{"compound": "Mo(CH2CHCH2)Cp(CO)2 adsorbed on Mo(110) precovered with 9.1 NH per nm²", "system": "1.75 nm² cell", "method": "r2SCAN+rVV10//rev-vdW-DF2", "remark": "the same calculation in rev-vdW-DF2 missed its lab check on clean surfaces; the layer has a lower arrangement that the search missed", "binding energy to the surface (negative if bound) [eV]": -3.59}
{"compound": "a-Al2O3-coated a-SiO2", "system": "O atom (bonded to 2 Al at 1.71 to 1.76 Å with an angle of 128°; 3.6 Å from the defect's centre; 3.6 Å into the amorphous Al2O3 from the other interface) at an O vacancy (charge -2; 4.4 Å into the amorphous Al2O3 from the interface) in a stack", "method": "r2SCAN ΔSCF on HSE06 geometries", "remark": "atoms' shifts narrowly missed their lab check; one small model of the interface; includes a wider rearrangement of the stack", "EB − ⟨EB⟩ for O 1s (average taken inside the amorphous Al2O3 without the defect) [eV]": -2.36}
{"compound": "SiC", "space_group": "P6_3mc, No. 186", "system": "wurtzite structure, in tension along [0001], other stresses relaxed", "method": "r2SCAN meta-GGA", "ε_trans (⊥ load, ⊥ [2-1-10]) at ε_axial = +1% [%]": -0.1, "ε_trans (⊥ load, ⊥ [2-1-10]) at ε_axial = +2.5% [%]": -0.2, "ε_trans (⊥ load, ⊥ [2-1-10]) at ε_axial = +5% [%]": -0.3, "ε_trans (⊥ load, ⊥ [2-1-10]) at ε_axial = +7.5% [%]": -0.3, "ε_trans (⊥ load, ⊥ [2-1-10]) at ε_axial = +10% [%]": -0.4, "ε_trans (⊥ load, ⊥ [2-1-10]) at ε_axial = +12.5% [%]": -0.4}
{"compound": "wurtzite GaN", "system": "Mn_Ga–Mg_Ga pair, charge +1, spin 1, about Cs symmetry, nucleus: Ga with 4 N at 1.93 to 2.05 Å, 3.19 Å from the atom with the most spin", "method": "HSE06 hybrid DFT", "remark": "the isotropic part lacks core polarization", "⁶⁹Ga principal hyperfine coupling constant (smallest in magnitude) [MHz]": 23.8, "middle principal value of A(⁶⁹Ga) by magnitude [MHz]": 23.9, "principal value of A(⁶⁹Ga) with the greatest magnitude [MHz]": 28.6}
{"compound": "a Zn vacancy with added 2 H near the interface of amorphous HfO2 on amorphous InGaZn4O7", "system": "2.2 Å into the amorphous InGaZn4O7 from interface 1", "method": "HSE06 hybrid DFT", "remark": "one site in one model; the defect moves or rebonds away from this site; includes a wider rearrangement of the stack; the passivant doesn't stay bonded at the defect; binding against interstitial H probably comes from the glass's unlike sites, not an attraction; not checked against measurements", "binding energy (positive if bound) relative to 2 separate atoms of interstitial H 5.8 Å into the amorphous InGaZn4O7, Fermi level at mid-gap of amorphous InGaZn4O7 [eV]": 1.63}
{"compound": "gas-phase reaction between Si(OCH3)4 and OH yielding Si(OCH2)(OCH3)3 and H2O by abstraction", "method": "r2SCAN-D4//ωB97X-D3(BJ)", "ΔH of reaction at 298 K [kJ/mol]": -92.6}
{"compound": "RuAl(110) with 1.0 Br per nm² on the terrace", "system": "etch step *Ru + *Br → RuBr(g) (the Ru is an adatom, and takes Br from the terrace), 1.00 nm² cell", "method": "rev-vdW-DF2//r2SCAN+rVV10", "remark": "not checked against measurements; its electronic state is in doubt; r2SCAN+rVV10's magnetism here may be an artefact; the open-shell product is less sure", "overall energy barrier, desorption included (largest energy rise from any state to any later state) [eV]": 5.70}
{"compound": "Si4O5N2 glass", "system": "reaction Si-N + HCl → Si-Cl + H-N of one molecule with one Si-N bond, at one 1.71 Å bond picked as typical, with the attacked Si bonded to 1 O and 3 N, and the leaving N to 3 Si at angles of 113° and 119° to the bond", "method": "r2SCAN+rVV10", "remark": "a learned potential made the glass", "ZPE correction to the energy of the reactant complex (relative to the isolated molecule and pristine glass) [eV]": 0.07}
{"compound": "cubic Sc2O3", "system": "N_O defect, net spin 1 μB at charge +4 and 2 μB at charge +3, in a metastable form at charge +3", "method": "HISS + one-dimensional multiphonon theory with HSE06 coupling", "remark": "it has rearranged away from the named sites; one charge is never the lowest (negative U); a lower electronic state was found; from an extrapolated curve; other routes probably dominate; such values missed their lab check badly, and real capture can be far faster", "direct non-radiative multiphonon capture cross-section for electrons at 300 K, defect initially in charge state +4 [cm²]": 2.5e-18}
{"compound": "reaction Ru(cymene)(chd)* → Ru(cyclo[C(C(CH3)2)CHCHC(CH3)CHCH])(chd)* + H* on Ru(0001) precovered with 5.0 O per nm²", "system": "1.59 nm² cell, chd: 1,3-cyclohexadiene, cymene: p-cymene", "method": "harmonic transition-state theory on r2SCAN+rVV10//rev-vdW-DF2", "remark": "the same calculation in rev-vdW-DF2 missed its lab check on clean surfaces' barriers; may be too fast, as any rise to the separated fragments isn't counted", "log₁₀ of the forward rate constant kf (s⁻¹) at 200 °C": 10.1, "log₁₀ of the forward rate constant kf (s⁻¹) at 300 °C": 10.5, "log₁₀ of the forward rate constant kf (s⁻¹) at 400 °C": 10.9}
{"compound": "otherwise Cl-passivated Ge(001)-(2×1) surface", "system": "gain peak (mostly the symmetric Si-H stretch of SiH3 bonded to Ge) in the infrared difference spectrum (after less before, reacting groups only, field normal to the surface, 20 cm-1 line width) of the step SiH4(g) → SiH3* + H* (at the two atoms of one dimer (bare Ge and bare Ge)), 2.6 nm² cell", "method": "r2SCAN+rVV10", "remark": "the product may have lower forms", "band position (harmonic approximation) [1/cm]": 2224}
{"compound": "Q³ α-cristobalite SiO2(101) surface (4.9 SiOH nm⁻²)", "system": "band of the O-H stretch of weakly hydrogen-bonded OH bonded to Si (the lower in wavenumber of 2 such; 2 modes per cell) at the reacting site before the step O-H* + SiMe2(NMe2)2 → O-SiMe2(NMe2)* + HNMe2, 1.6 nm² cell", "method": "r2SCAN+rVV10", "remark": "such values missed their lab check in r2SCAN+rVV10", "intensity-weighted average harmonic wavenumber [1/cm]": 3697, "harmonic freq. (deuterated, H → D) [1/cm]": 2693}
{"compound": "N(CH3)2 adsorbed on Si-terminated NbSi2(10-12) precovered with 5.9 N per nm²", "system": "1.53 nm² cell", "method": "rev-vdW-DF2", "remark": "the surface itself rearranges; the layer has a lower arrangement that the search missed", "nearest-neighbour N_ads–Si_surf distance [Å]": 1.80, "nearest-neighbour N_ads–Nb_surf distance [Å]": 2.49, "largest C-H bond length inside the adsorbate [Å]": 1.10, "r(C–N) within the adsorbate [Å]": 1.48}
{"compound": "Zn at the coincidence boundary between Ru (0001) and TiN (001)", "system": "substituting on the most open Ru site, one solute atom per 1.01 nm², matched at 16:11 surface cells, rotated by 4.3°, TiN strained by 3.1% and -0.2%", "method": "r2SCAN meta-GGA", "remark": "not checked against measurements; an idealized interface, with no sites tried inside the TiN", "solute binding energy relative to a substitutional site in bulk Ru, negative if bound [eV]": -0.44}
{"compound": "regular O atom (as a self-trapping site) near the interface of SiO2 on the polar faces of 4H-SiC", "system": "1.0 Å into the amorphous SiO2 from interface 1, the Si face, (0001), of 4H-SiC against SiO2, at a site bonded to 2 Si", "method": "r2SCAN meta-GGA", "remark": "one site in one model; shallow levels aren't counted", "q (stable for all EF in the 4H-SiC gap) [e]": 0.00}
{"compound": "a-InGaZnO4 with OH coverage of 6.9 nm⁻²", "system": "N atom (in C6H17HfN2O; bonded to 2 C and Hf) of the adsorbed product of the step O-Hf(NEtMe)3* + H2O → O-Hf(NEtMe)2(OH)* + HNEtMe (earlier: Hf(NEtMe)4 binds at O-H and loses NEtMe as HNEtMe), coverage 0.86 per nm²", "method": "r2SCAN ΔSCF on r2SCAN+rVV10 geometries", "remark": "its lab check passed, but had no case like this; one small patch, and a learned potential made the glass; the surface is metastable, as it has a lower form; the product may have lower forms", "N 1s binding energy (referenced to the vacuum level of the adsorbate-free surface, calibrated to one measured line) [eV]": 401.75}
{"compound": "formation of solid TiSi2 from gaseous Ti(CH3CH(CH3)O)4 and 4 SiH3Cl with 4 CH3C(CH3)O, 2 SiCl2 and 8 H2 as gaseous by-products", "method": "ωB97M(2) with measured sublimation enthalpies and rev-vdW-DF2's formation energy of the solid", "remark": "the same calculation in ωB97M-V missed its lab check", "enthalpy change of the reaction at 298 K [eV]": 7.29}
{"compound": "amorphous Ga-Zn oxide (Ga:Zn = 5:1)", "system": "Ga atom (bonded to 5 O; 3.85 Å from the defect) at an O vacancy (charge +2; the missing O was bonded to 3 Ga; nearest metals Ga at 2.3 Å, Ga at 2.3 Å, Ga at 2.9 Å, Ga at 3.0 Å and Zn at 3.3 Å)", "method": "r2SCAN meta-GGA", "remark": "not checked against measurements; a learned potential made the glass; includes a lasting rearrangement of the glass; without the cell's charged background, about 0.2 eV higher per unit of positive charge; with the core hole its sign may differ", "initial-state Ga 1s binding energy relative to the average for gallium in the defect-free film [eV]": 0.04, "defect-induced initial-state shift in the Ga 1s binding energy of the same atom [eV]": -0.02}
{"compound": "N at the Σ11 (332) symmetric tilt boundary about [1-10] in fcc Cu", "system": "interstitial, 3.34 solute atoms per nm²", "method": "r2SCAN meta-GGA", "shortest N-Cu contact [Å]": 2.07, "minimum N-N distance [Å]": 2.53, "Bader charge of the N solute [e]": -1.09, "dilation normal to the GB plane relative to the clean GB [Å]": 0.06}
{"compound": "pristine Rh(111) slab", "system": "band of the skeletal bend at CH bonded to two C and Rh (the 2nd highest in wavenumber of 3 such; 2 modes per cell) at the reacting site before the step C5H5* + H* → CpH (earlier: CpH dissociates at a bond to H), 1.0 nm² cell", "method": "DFT (PBEsol)", "remark": "such values missed their lab check in r2SCAN+rVV10", "intensity-weighted average harmonic wavenumber [1/cm]": 592}
{"compound": "SiH2F2(ads) → SiH2F(ads) + F(ads) on the Pt(111) surface", "method": "harmonic transition-state theory on rev-vdW-DF2", "remark": "this method missed its lab check on barriers; it probably has a faster way to split; only an estimate, as no saddle converged; a reactant or product has no intact minimum", "log10 of the reverse rate coefficient in s⁻¹ per surface site at 300 °C, for unit coverages of the reacting species": 13.1}
{"compound": "amorphous GaZnO_x (Ga/Zn = 1/2)", "system": "O atom (bonded to 4 Zn; 3.22 Å from the defect) at an O vacancy holding one H (charge +1; as H on metal; the missing O was bonded to 1 Ga and 3 Zn; nearest metals Zn at 1.7 Å, Zn at 2.3 Å, Zn at 2.5 Å, Zn at 2.6 Å and Ga at 3.3 Å)", "method": "r2SCAN meta-GGA", "remark": "such values missed their lab check; a learned potential made the glass; includes a lasting rearrangement of the glass", "¹⁷O NMR quadrupolar coupling parameter C_Q [MHz]": -2.27, "asymmetry ηQ of the quadrupole coupling tensor": 0.88}
{"compound": "amorphous In-Ga-Zn oxide (In:Ga:Zn = 1:3:2)", "system": "hydroxyl's O at interstitial H (charge +1)", "method": "r2SCAN with half a core hole", "remark": "such values missed their lab check; a learned potential made the glass; some sites include a lasting rearrangement of the glass", "1σ width of the distribution of O K-edge absorption centroid shifts over 35 sites [eV]": 0.27, "O K-edge NEXAFS centroid shift from the defect-free reference at the same atom, averaged over 3 sites with 2 Ga nearest neighbors [eV]": 1.19, "shift of the intensity-weighted mean energy of the oxygen K-edge absorption from the same atom's defect-free value, averaged across the 5 sites where the absorber is bound to 1 Ga and 1 Zn [eV]": 1.29, "shift of the intensity-weighted mean energy of the oxygen K-edge absorption from the same atom's defect-free value, averaged across the 3 sites where the absorber is bound to 1 Ga and 2 Zn [eV]": 1.43, "shift of the intensity-weighted mean energy of the oxygen K-edge absorption from the same atom's defect-free value, averaged across the 6 sites where the absorber is bound to 1 In and 1 Ga [eV]": 1.43, "centroid shift of the O K-edge X-ray absorption, same atom with versus without the defect, mean over 4 sites bonded to 1 In, 1 Ga and 1 Zn [eV]": 1.12}
{"compound": "initially bare Si(111), with adatoms and rest atoms (2×2), after adsorbing 10.4 Br per nm²", "system": "removal of one surface atom as SiBr2(g), 1.53 nm² cell", "method": "HSE06//r2SCAN+rVV10", "remark": "not checked against measurements; a rebuilt layer, which a real surface needn't reach; an upper bound", "lowest-energy removal cost among the sites examined, any ligands taken off the surface [eV]": 1.33}
{"compound": "aminated m-HfO2(001) (bridging NH2: 3.8 nm⁻², bridging OH: 3.8 nm⁻²)", "system": "band of the antisymmetric N-H stretch of weakly hydrogen-bonded NH2 bonded to two Hf (one mode per cell) at the reacting site after the step N-H* + MoO2Cl2 → N-MoO2Cl* + HCl, 1.1 nm² cell", "method": "r2SCAN+rVV10", "remark": "such values missed their lab check in r2SCAN+rVV10; the product may have lower forms", "band position (harmonic approximation) [1/cm]": 3522, "harmonic freq. (deuterated, H → D) [1/cm]": 2589}
{"compound": "In2O3 in the amorphous phase", "system": "In atom (bonded to 7 O; to 6 O without the defect; 2.60 Å from the defect) at interstitial H (charge -1; as a hydroxyl; nearest metals In at 2.6 Å, In at 2.7 Å, In at 2.8 Å, In at 2.8 Å and In at 2.9 Å)", "method": "HSE06 on r2SCAN geometries", "remark": "such values missed their lab check, which had only other elements; a learned potential made the glass; metals trap two of the electrons, and in HSE06 such forms are almost never as stable as charge +1; includes a lasting rearrangement of the glass", "QCC C_Q for In-115 [MHz]": 196}
{"compound": "Hf at the Mo/TaN coincidence phase boundary, (110) plane of Mo against the Ta-terminated (0001) plane of WC-type TaN", "system": "one solute atom per 1.05 nm², matched at 15:14 surface cells, rotated by 0.4°, TaN strained by 1.4% and -0.7%", "method": "DFT (PBEsol)", "remark": "not checked against measurements; an idealized interface, with no sites tried inside the TaN", "minimum segregation energy over all sites, relative to a substitutional site in bulk Mo (negative if bound) [eV]": 0.10}
{"compound": "hexagonal La2O3", "space_group": "P-3m1, No. 164", "system": "O_i–Si_La pair, charge +2, spin 1/2, about Cs symmetry, nucleus: La with 7 O at 2.33 to 2.69 Å, 3.55 Å from the atom with the most spin", "method": "HSE06 hybrid DFT", "remark": "the isotropic part lacks core polarization", "¹³⁹La isotropic hyperfine coupling constant [MHz]": 23.6, "anisotropic ¹³⁹La hyperfine coupling constant b (A∥ = a + 2b) [MHz]": 10.9}
{"compound": "amorphous InGaO_x (In/Ga = 1/5)", "system": "Ga atom (bonded to 4 O; to 5 O without the defect; 2.24 Å from the defect) at an O vacancy holding one H (charge -1; as H on metal; the missing O was bonded to 3 Ga; nearest metals Ga at 1.9 Å, Ga at 2.1 Å, Ga at 2.2 Å, Ga at 3.2 Å and Ga at 3.3 Å)", "method": "LAK on r2SCAN geometries", "remark": "such values missed their lab check; a learned potential made the glass; metals trap two of the electrons, and in HSE06 such forms are almost never as stable as charge +1", "⁷¹Ga quadrupole coupling constant (C_Q) [MHz]": 21.7}
{"compound": "short-circuited Ni/o-Hf0.5Zr0.5O2/Ni heterostructure (polar Pca2_1 phase, all layers (001)-oriented)", "system": "10 cation planes thick, ordered alloy, fcc Ni strained to fit the film, abrupt single-domain model, polarization counted from cubic fluorite", "method": "LDA on r2SCAN+rVV10 geometries", "remark": "the same calculation in HSE06 missed its lab check", "n-type Schottky barrier with polarisation pointing away from the interface [eV]": 1.69, "n-type Schottky barrier with polarisation pointing towards the interface [eV]": 2.14, "depth of the valence-band maximum below the electrode Fermi level (P away from the interface) [eV]": 2.29, "hole Schottky barrier height with polarization pointing toward the interface [eV]": 1.84}
{"compound": "Mo2C", "space_group": "Pbcn", "system": "ζ-Fe2N-type structure, axes a < c < b, in shear on (100) along [001], other stresses relaxed", "method": "r2SCAN meta-GGA", "minimum optical phonon frequency at Γ (15.8% shear strain, imaginary shown as negative) [THz]": 2.39}
{"compound": "HF-induced scission of the Si–O linkage of Si(OH)F2-OH in the aqueous phase", "system": "3 further explicit waters, etchant at 1 mol/L, associative path", "method": "DLPNO-CCSD(T)/CBS//B3LYP-D4 plus ωB97M-V/SMD solvation", "remark": "this method missed its lab check; the vibrations don't confirm a saddle", "relative Gibbs energy of TS3 (Si-O scission, 25 °C, separated reactants = 0) [kJ/mol]": 19.9}